First-principles data

We ran DD-PBE0 on HSE06 geometries on an oxygen divacancy in monoclinic zirconium(IV) oxide (P21/c) (charge +1, spin 1/2, on the O site with 4 Zr at a mean 2.21 Å and the O site with 3 Zr at a mean 2.09 Å, about C1 symmetry) and found that its net spin on all the O atoms is 0.32 electrons and its net spin on all the Zr atoms is 0.68 electrons.
When a Ru-for-Zn substitution in ZnO (zinc monoxide) (charge +3, spin 1/2, about Cs symmetry) is calculated with DD-PBE0 on HSE06 geometries, the net spin on all the O atoms is 0.26 electrons, the net spin on all the Ru atoms is 0.71 electrons and the net spin on all the Zn atoms is 0.02 electrons.
We ran r2SCAN on HSE06 geometries on a defect pair of a Si vacancy and a Zr-for-Si substitution in α-quartz silicon(IV) oxide (P3221) (charge -1, spin 1/2, about C1 symmetry) and found that its net spin on all the O atoms is 1.00 electrons, its net spin on all the Si atoms is 0.01 electrons and its net spin on all the Zr atoms is -0.01 electrons.